Computed values

formula & space group & method & ratio of absorption cross-section to particle volume for a small sphere suspended in water at wavelengths of 400 to 700 nm [μm²/μm³] & ratio of absorption cross-section to particle volume for a small sphere suspended in water at wavelengths of 700 to 1350 nm [μm²/μm³] \\
\hline
Hf$_2$ZrPd$_3$ & P4/mmm & r2SCAN meta-GGA & 30 & 5.1 \\
DyNiGe$_2$ & Cmcm & r2SCAN meta-GGA & 15 & 6.7 \\
La$_4$Zn & I4/mmm & r2SCAN meta-GGA & 16 & 4.0 \\
CaYSn2 & Pmc21 & r2SCAN meta-GGA & 13 & 7.5 \\
RhCuGe2 & Pmc21 & r2SCAN meta-GGA & 13 & 4.8 \\
Ca2MgPd3Ge4 & P-4m2 & r2SCAN meta-GGA & 34 & 4.6 \\
PdAuSn2 & P-3m1 & r2SCAN meta-GGA & 16 & 3.9 \\
ScAuSi & P$\bar{6}$m2 & r2SCAN meta-GGA & 12 & 3.0 \\
Y$_2$RuAuGa$_4$ & Amm2 & r2SCAN meta-GGA & 14 & 5.7 \\
La$_4$Ni$_3$Ge & Pmm2 & r2SCAN meta-GGA & 15 & 5.6 \\
CeCu3Mn4O12 & Im-3 & r2SCAN+U & 13 & 11 \\
HfNb$_2$Al & P2$_1$/m & r2SCAN meta-GGA & 15 & 4.4 \\
YPd2In7 & I4/mmm & r2SCAN meta-GGA & 14 & 4.0 \\
LaPd$_4$Si$_{12}$ & Im$\bar{3}$ & r2SCAN meta-GGA & 12 & 5.6 \\
Y$_3$Mg$_3$PtGe$_2$ & P$\bar{6}$2m & r2SCAN meta-GGA & 14 & 5.3 \\
Ba$_2$Sn$_3$Ge$_2$ & C2/m & r2SCAN meta-GGA & 12 & 5.3 \\
Ca$_3$Cu$_8$Ga & R3m & r2SCAN meta-GGA & 22 & 4.4 \\
Ni$_5$PdS$_8$ & F$\bar{4}$3m & r2SCAN meta-GGA & 21 & 4.8 \\
LaIn2Sb2 & Cmcm & r2SCAN+rVV10 & 12 & 3.7 \\
La$_3$In$_4$ & Cmcm & r2SCAN meta-GGA & 19 & 6.0 \\
LaZnGa$_4$ & P6/mmm & r2SCAN meta-GGA & 11 & 2.6 \\
Sr$_2$CaPd$_6$PtB$_2$ & R$\bar{3}$m & r2SCAN meta-GGA & 21 & 5.9 \\
CaPt3As & P4/nmm & r2SCAN meta-GGA & 16 & 4.7 \\
La$_4$IrAsS$_2$ & P2/m & r2SCAN+rVV10 & 8.9 & 8.7 \\
La$_3$Ru$_2$Ag & P4/mmm & r2SCAN meta-GGA & 13 & 4.8 \\
SrHg$_2$In$_2$ & I4/mmm & r2SCAN meta-GGA & 16 & 5.1 \\
Mg5ZnSn & P4/mmm & r2SCAN meta-GGA & 7.7 & 3.6 \\
Rh$_2$Pd & P$\bar{3}$m1 & r2SCAN meta-GGA & 7.7 & 1.5 \\
LaEuH$_5$ & I4$_1$md & r2SCAN meta-GGA & 4.0 & 4.6 \\
MgRh$_4$Sn$_2$ & R$\bar{3}$m & r2SCAN meta-GGA & 19 & 6.7 \\
Mg$_5$Ni$_3$ & C2/c & r2SCAN meta-GGA & 15 & 4.6 \\
Mg$_3$Au$_2$Ge & P4/mmm & r2SCAN meta-GGA & 13 & 1.3 \\